First-principles data

## first TS of Si-N bond scission by HF in aqueous solution (SiF₃-N(SiH₃)₂ cluster model of silicon nitride), 1 further explicit water, etchant at 1 mol/L, associative path; at this point: Si-F forms and H transfer
ωB97M-V/SMD//B3LYP-D4 results
Si-N Wiberg bond order (bond to the leaving group): 0.80
intrinsic atomic orbital charge on the central Si: 2.02 e
intrinsic atomic orbital charge on the leaving N: -1.35 e
Si-F Wiberg bond order (forming bond): 0.20

## first intermediate in the aqueous cleavage of the Si-N bond of Si(NHSiH3)F2-NHSiH3 (a cluster model of silicon nitride) by HF with HCl, 3 further explicit waters, etchant at 1 mol/L, its parts already together, associative path; at this point: adduct
ωB97M-V/SMD//B3LYP-D4 results
Si-N Wiberg bond order (bond to the leaving group): 0.53
intrinsic atomic orbital charge on the central Si: 1.94 e
intrinsic atomic orbital charge on the leaving N: -0.95 e

## fifth transition state in the aqueous cleavage of the Si-N bond of Si(OSiH3)(NH2)2-NHSiH3 (a cluster model of silicon oxynitride) by H2F3⁻, 3 further explicit waters, etchant at 1 mol/L, associative path; at this point: H transfer
ωB97M-V/SMD//B3LYP-D4 results
Si-N Wiberg bond order (bond to the leaving group): 0.44
intrinsic atomic orbital charge on the central Si: 1.84 e
intrinsic atomic orbital charge on the leaving N: -0.95 e

## the first transition state in the aqueous cleavage of the Si-N bond of Si(OSiH3)(NH2)2-NHSiH3 (a cluster model of silicon oxynitride) by HF with H3PO4, 3 further explicit waters, etchant at 1 mol/L, its parts already together, associative path; at this point: Si-F forms
ωB97M-V/SMD//B3LYP-D4 results
Si-N Wiberg bond order (bond to the leaving group): 0.81
intrinsic atomic orbital charge on the central Si: 1.81 e
intrinsic atomic orbital charge on the leaving N: -1.19 e
Si-F Wiberg bond order (forming bond): 0.13